Calculated properties

1. wurtzite GaN (space group P63mc), F on N's site next to P on N's site, charge +1, spin 1/2, about C1 symmetry, nucleus: Ga with 3 N at 1.91 to 1.94 Å, 2.96 Å from the atom with the most spin: PBEsol on HSE06 geometries (remark: this charge is never the stable one) nuclear quadrupole coupling constant (NQCC) of gallium-69 60.1 MHz, site spin magnetisation (Voronoi-cell integration) 0.142 electrons